Calculated properties

With anisotropic Eliashberg theory in r2SCAN, we obtain for lithium scandium titanium boride (Li$_2$ScTiB$_6$) in No. 156 a Tc within anisotropic Migdal-Eliashberg theory at the r2SCAN level of 10.2 K.
In the lab, MgB2 (AlB2 type) shows a superconducting temperature of 39 K. Calculations on magnesium diboride in No. 141 with anisotropic Eliashberg theory in r2SCAN yield a Tc within anisotropic Migdal-Eliashberg theory at the r2SCAN level of 0.4 K.
With anisotropic Eliashberg theory in r2SCAN, we obtain for indium sulfide (In$_{11}$S$_{16}$) in No. 166 a Tc within anisotropic Migdal-Eliashberg theory at the r2SCAN level of 0.0 K.
With anisotropic Eliashberg theory in r2SCAN, we obtain for Sc$_4$O$_3$N in No. 166 a Tc within anisotropic Migdal-Eliashberg theory at the r2SCAN level of 8.8 K.
Measurements on MoRe (phase not stated) find a superconducting temperature of 7.8 K. With anisotropic Eliashberg theory in r2SCAN, we obtain for intermetallic MoRe in No. 131 a Tc within anisotropic Migdal-Eliashberg theory at the r2SCAN level of 17.2 K.
Calculations on LaCuSi3 in I4mm with anisotropic Eliashberg theory in r2SCAN yield a Tc within anisotropic Migdal-Eliashberg theory at the r2SCAN level of 4.7 K.
With anisotropic Eliashberg theory in r2SCAN, we obtain for sodium magnesium nitride (Na$_2$Mg$_2$N) in No. 166 a Tc within anisotropic Migdal-Eliashberg theory at the r2SCAN level of 0.0 K.
Calculations on intermetallic WIrPt in No. 44 with anisotropic Eliashberg theory in r2SCAN yield a Tc within anisotropic Migdal-Eliashberg theory at the r2SCAN level of 1.5 K.
With anisotropic Eliashberg theory in r2SCAN, we obtain for iridium silicide (Ir$_9$Si$_5$) in No. 164 a Tc within anisotropic Migdal-Eliashberg theory at the r2SCAN level of 1.9 K.
Calculations on zirconium selenide (Zr$_2$Se$_3$) in No. 148 with anisotropic Eliashberg theory in r2SCAN yield a Tc within anisotropic Migdal-Eliashberg theory at the r2SCAN level of 1.2 K.
With anisotropic Eliashberg theory in r2SCAN, we obtain for intermetallic Rh$_6$Sn$_5$Bi in No. 174 a Tc within anisotropic Migdal-Eliashberg theory at the r2SCAN level of 0.0 K.
Calculations on sodium chloride (Na$_4$Cl) in No. 166 with anisotropic Eliashberg theory in r2SCAN yield a Tc within anisotropic Migdal-Eliashberg theory at the r2SCAN level of 0.0 K.
Calculations on TiZr$_6$N$_6$H$_2$ in No. 160 with anisotropic Eliashberg theory in r2SCAN yield a Tc within anisotropic Migdal-Eliashberg theory at the r2SCAN level of 0.0 K.
In the lab, Nb0.8Sn0.2 (alloy, A15 (Cr3O type), Pm-3n) shows a superconducting temperature of 5.6 K (highly disordered, fired at 1800 C for 3 h). Calculations on intermetallic Nb$_4$Sn in No. 65 with anisotropic Eliashberg theory in r2SCAN yield a Tc within anisotropic Migdal-Eliashberg theory at the r2SCAN level of 12.7 K.
With anisotropic Eliashberg theory in r2SCAN, we obtain for ScMoBC in Cmcm a Tc within anisotropic Migdal-Eliashberg theory at the r2SCAN level of 0.0 K.
With anisotropic Eliashberg theory in r2SCAN, we obtain for Nb$_2$Ti$_3$CN$_4$ in No. 166 a Tc within anisotropic Migdal-Eliashberg theory at the r2SCAN level of 18.9 K.
Calculations on scandium platinum silicide (ScPtSi) in No. 62 with anisotropic Eliashberg theory in r2SCAN yield a Tc within anisotropic Migdal-Eliashberg theory at the r2SCAN level of 0.3 K.
With anisotropic Eliashberg theory in r2SCAN, we obtain for silver indium selenide (AgIn$_6$Se$_7$) in No. 148 a Tc within anisotropic Migdal-Eliashberg theory at the r2SCAN level of 4.2 K.
Calculations on intermetallic Sm$_3$Bi$_7$ in No. 71 with anisotropic Eliashberg theory in r2SCAN yield a Tc within anisotropic Migdal-Eliashberg theory at the r2SCAN level of 2.8 K.
With anisotropic Eliashberg theory in r2SCAN, we obtain for Ru$_2$ThLaAs$_2$O$_2$ in No. 99 a Tc within anisotropic Migdal-Eliashberg theory at the r2SCAN level of 0.0 K.
With anisotropic Eliashberg theory in r2SCAN, we obtain for intermetallic Pb$_3$Sn in No. 176 a Tc within anisotropic Migdal-Eliashberg theory at the r2SCAN level of 7.5 K.
Calculations on Nb$_6$C$_5$N in No. 12 with anisotropic Eliashberg theory in r2SCAN yield a Tc within anisotropic Migdal-Eliashberg theory at the r2SCAN level of 16.7 K.
With anisotropic Eliashberg theory in r2SCAN, we obtain for praseodymium gallium aluminum germanide (Pr$_2$GaAl$_2$Ge) in No. 25 a Tc within anisotropic Migdal-Eliashberg theory at the r2SCAN level of 0.2 K.
With anisotropic Eliashberg theory in r2SCAN, we obtain for titanium molybdenum carbide (Ti$_3$MoC$_3$) in No. 63 a Tc within anisotropic Migdal-Eliashberg theory at the r2SCAN level of 0.2 K.